Compound	Symmetry	Theory	Result
ordered NiGa₀.₅Al₀.₅	No. 225	GGA-PBEsol	enthalpy of formation -0.56 eV atom⁻¹
Li₂Fe₃TeO₈	No. 186	GGA-PBEsol	magnetization M 0.89 μB per atom